DFT results

## Al3ScCu4Sr4N4 (No. 107)
r²SCAN+D3(BJ)-ATM+SOC results
remark: doubtful: it includes the strain energy of another functional's geometry
mixing energy relative to SrCuAlN and SrCuScN in the P4/nmm structure: 1.286 meV/atom